Simulation summary

Within GGA-PBEsol, Ag substituting for Pt in ThPt4Ge12 in Im-3 (1 in 8) is found to have a density of states N(E) averaged over approximately EF ± 0.4 eV of 0.417 states/eV per atom.